wurtzite InN in P63mc, interstitial Mn; HSE06 hybrid DFT (remark: this charge state isn't settled); distance from the Mn atom to its nearest neighbour, N (charge +2): 2.07 Å
Al₇BN₈ in Cm, Mn_Al defect, alloy with ordered site occupancy, 4b crystallographic site with 4 adjacent nitrogen atoms, 1.90 Å away on average; r2SCAN meta-GGA; distance from the Mn atom to its nearest neighbour, N (charge 0): 1.95 Å; displacement of the Mn atom from the lattice site (charge 0): 0.11 Å; distance from the Mn atom to its nearest neighbour, N (charge -1): 2.04 Å; displacement of the Mn atom from the lattice site (charge -1): 0.10 Å; distance from the Mn atom to its nearest neighbour, N (charge -2): 2.05 Å; displacement of the Mn atom from the lattice site (charge -2): 0.29 Å